low-density amorphous InGaZnO4 (5.24 g/cm³), Zn atom (bonded to 3 O and 1 H; to 4 O without the defect; 1.73 Å from the defect) at an O vacancy holding one H (charge +1; as H on metal; the missing O was bonded to 2 Ga and 1 Zn; nearest metals Ga at 1.7 Å, Zn at 1.8 Å, Ga at 2.8 Å, Zn at 3.4 Å and Ga at 3.7 Å)
functional: r2SCAN meta-GGA
remark: not checked against measurements; a learned potential made the glass; the structure isn't a minimum in HSE06; includes a lasting rearrangement of the glass; without the cell's charged background, about 0.2 eV higher per unit of positive charge; with the core hole its sign may differ
initial-state zinc 1s core-electron binding energy minus its mean value in the film without defects: 1.06 eV
change in the atom's initial-state Zn 1s binding energy on introducing the defect: 0.86 eV